Computed values

Q: What does optB88-vdW give for orthorhombic Ag2InSn (space group Amm2, #38) (remark: doubtful: it includes the strain energy of another functional's geometry)?
A: The heat of formation is 0.11 eV per atom.